First-principles data

crystal & symmetry & system & theory & substitution energy [eV] \\
\hline
TaMoN$_{2}$ & No. 164 & molybdenum-site vanadium (site 1 of 2), site fraction 1/8 & PBE & -1.1 \\